AMSET (on r²SCAN's bands) gives Ag6PbBr8 (Fm-3m, #225) (wavelength: 266, thickness: 1200, diameter: 40, bias: 3, gap: HSE06, bands: semilocal) a μ_n (photodiode) of 39.3 cm²/Vs and a photodiode hole mobility μ_h of 6.7 cm²/Vs.